We ran PBEsol on the (010) face of RuSr₃C₄ in C2/m, no. 12 (7.5 Å thick) and found that its ionization potential is 1.05 eV. We ran TM on the (11-20) face of lithium azide in R-3m, no. 166 (4.9 Å thick) and found that its ionization potential is 5.72 eV. When a sheet of Ga6Se5S in Cm (1 layer) is calculated with HSE06+D3(BJ) (remark: doubtful), the ionization potential is 6.42 eV. We ran BLYP+D3 on the (11-20) face of TlRbS in P3m1, no. 156 (6.4 Å thick) and found that its ionization potential is 3.30 eV. When the (110) face of SrNaAs in F-43m, no. 216 (12.6 Å thick) is calculated with rVV10, the ionization potential is 3.79 eV. When a 2D form of Hf₄SSe₆Te in Cm, no. 8 (N = 2 layers) is calculated with vdW-DF2, the ionization potential is 5.50 eV. We ran PBEsol on the (11-20) face of IrCuK₂H₆ in P-3m1, no. 164 (5.6 Å thick) and found that its ionization potential is 3.22 eV. When a sheet of dehydroxylated pyrophyllite (Al2Si4O11) in P-1 (1 layer) is calculated with r²SCAN+rVV10, the ionization potential is 7.27 eV. We ran PBEsol on the (100) face of RbCl₂ in I4/mmm, no. 139 (9.0 Å thick) and found that its ionization potential is 6.04 eV. We ran N12-SX on the (100) face of WLiNa₃O₅ in P-1, no. 2 (10.4 Å thick) and found that its ionization potential is 4.20 eV. When the (010) surface of AgBi2Se3Cl in P21/m (10.2 Å film) is calculated with HSE06, the ionization potential is 5.58 eV. We ran r²SCAN on the (110) face of silver astatide in F-43m, no. 216 (11.7 Å thick) (remark: doubtful: the cells may differ in a second way, such as a distortion that only some of them made, so their differences needn't come from the stated change) and found that its ionization potential is 5.80 eV.